First-principles data

We ran PET-OMAD-S (machine-learned potential) on GaAuCaBa in #160 and found that its lowest optical-branch frequency at the BZ center (negative for an imaginary mode) is 58.17 cm^-1.

When ZnZrSc₂ in #123 is calculated with PET-MAD-S 1.6 (machine-learned potential), the lowest optical-branch frequency at the BZ center (negative for an imaginary mode) is 115.2 cm^-1.

We ran LDA on AlSiCN in #156 (biaxially strained by -2.4% in the (0001) plane) and found that its lowest optical-branch frequency at the BZ center (negative for an imaginary mode) is 241.2 cm^-1, its one-third of the trace of the high-frequency dielectric tensor is 5.683, its long-wavelength refractive index n∞ averaged over polarisation directions is 2.384 and its linear birefringence (e-ray index minus o-ray index) is 0.030.

When RuPdCaGe₂ in #119 is calculated with r²SCAN, the lowest optical-branch frequency at the BZ center (negative for an imaginary mode) is 140.3 cm^-1.